Computed values

At the HSE06 + spin-orbit coupling level, B for Ge in the film (site 1, with 1 Ti and 4 Ge as neighbours) at a contact of amorphous Ti0.33(Si,Ge)0.67 on Si0.5Ge0.5, sample 2 shows a segregation energy from the bulk of -0.07 eV and a shift of the electron barrier of 0.117 eV.
At the r²SCAN (our DFT code, on VASP's structure, k points: 3) level, Se for Si in plane 5 (site 8, with 4 Si as neighbours) at a contact of amorphous Ti0.50Si0.50 on Si, wide sample 1 shows a segregation energy from the bulk of -0.2 eV and a shift of the electron barrier of -0.294 eV.
According to HSE06 (VASP), O2/V(110) with 3/8 ML coadsorbed oxygen (distant from the pair) has a O2 dissociation barrier of 0.04 eV, a O2 dissociative adsorption energy of -9.28 eV and a work function before O2 arrives of 4.88 eV.
According to HSE06 + spin-orbit coupling, the arsenic dopant occupying germanium site 5, surrounded by 5 Ti, 1 Ge and 1 Si, in the film of an a-Ti0.33(Si,Ge)0.67-on-Si0.5Ge0.5 contact (sample 2) has a segregation energy from the bulk of -1.18 eV and a shift of the electron barrier of -0.018 eV.